Calculated properties

Crystal & Space group & Case & Theory & Lowest Γ-point phonon frequency excluding acoustic modes (imaginary reported as negative) [cm-1] \\
\hline
trigonal Cd4S3Se & P3m1 & (0001) in-plane biaxial strain of -1.5%, no out-of-plane cell relaxation & DFT (PBE) & 30.57 \\
rhombohedral silver bismuth selenide & R-3m & - & DFT (PBEsol) & 69.35 \\
rhombohedral barium titanate & R3m & (0001) plane strained biaxially by +2.4% & DFT (PBE) & 126.3 \\
InSc5N6 & P-3m1 & - & MACE-MPA-0 (machine-learned potential) & 82.52 \\